r²SCAN gives Mo at the coherent twin boundary of a Σ3 (111)[1-10] symmetric tilt bicrystal of fcc Rh (substitutional solute on the Rh site, 5.33 atoms nm⁻²) a d_min(Mo-Rh) of 2.67 angstrom, a Bader charge of the Mo solute of 1.06 e and a change in grain boundary normal expansion with respect to the clean boundary of 0.03 angstrom.